DFT results

compound	space group	system	method	polycrystalline shear modulus in the Voigt-Reuss-Hill approximation [GPa]	E_Hill [GPa]	C11 [GPa]	C12 [GPa]	C13 [GPa]	C33 [GPa]
rhombohedral Sn2SSe	R-3m	with the lattice vectors of Pb2SSe	DFT-PBEsol	27.91	68.26	75.86	20.08	27.57	67.38